Computed values

Compound & Space group & Method & Remark & Result & experiment \\
\hline
SnMoO4 & I41md & r2SCAN & - & largest atomic moment 1.13 μB; magnetisation 0.33 T; size of the spin polarisation at Fermi level 100 %; lead of parallel spins over the best other order 17 meV per magnetic atom & - \\
CaHf$_2$Ir$_3$ & P4/mmm & r2SCAN & the magnetic order is undecided & largest atomic moment 0.08 μB; magnetisation 0.01 T; size of the spin polarisation at Fermi level 7 %; lead of parallel spins over the best other order 0.0 meV per magnetic atom & - \\
C$_{16}$MoO$_{48}$Ti$_7$ & P$\bar{1}$ & r2SCAN & the magnetic order is undecided & largest atomic moment 1.02 μB; magnetisation 0.03 T; lead of parallel spins over the best other order 0.0 meV per magnetic atom & - \\
FeO$_3$Sr$_2$ & Immm & r2SCAN & - & largest atomic moment 3.30 μB; magnetisation 0.00 T; lead of parallel spins over the best other order -120 meV per magnetic atom & FeO3Sr2 (phase not stated): ordered moment = 3.1 μB (for Fe) \\
Ga$_{35}$MnN$_{36}$ & Cm & r2SCAN & the magnetic order is undecided & largest atomic moment 3.22 μB; magnetisation 0.06 T; lead of parallel spins over the best other order 0.0 meV per magnetic atom & - \\
Ag$_{18}$MnN$_6$O$_{18}$Se$_5$ & P1 & HSEsol & the magnetic order is undecided & largest atomic moment 1.34 μB; magnetisation 0.02 T & - \\
Bi$_7$CrS$_{48}$Sb$_{24}$ & P1 & r2SCAN+rVV10 & the magnetic order is undecided & largest atomic moment 2.69 μB; magnetisation 0.02 T; lead of parallel spins over the best other order 0.0 meV per magnetic atom & - \\
BiMn$_7$O$_{12}$ & Im$\bar{3}$ & r2SCAN & - & largest atomic moment 3.40 μB; magnetisation 1.58 T; size of the spin polarisation at Fermi level 100 %; lead of parallel spins over the best other order 6 meV per magnetic atom & - \\
perovskite CrGdO$_3$ & - & r2SCAN & the magnetic order is undecided & largest atomic moment 6.85 μB; magnetisation 0.00 T; lead of parallel spins over the best other order -31 meV per magnetic atom & - \\
Ga$_4$LaMn$_3$O$_{12}$ & Im$\bar{3}$ & r2SCAN+U & - & largest atomic moment 3.37 μB; magnetisation 0.00 T; lead of parallel spins over the best other order -15 meV per magnetic atom & - \\
Hg8Cd7RuTe8Se8 & P1 & r2SCAN+rVV10 & - & largest atomic moment 2.46 μB; magnetisation 0.00 T; lead of parallel spins over the best other order -9 meV per magnetic atom & - \\
FeMn$_6$N$_2$Sn & P4/mmm & r2SCAN & - & largest atomic moment 3.17 μB; magnetisation 1.56 T; size of the spin polarisation at Fermi level 6 %; lead of parallel spins over the best other order -28 meV per magnetic atom & - \\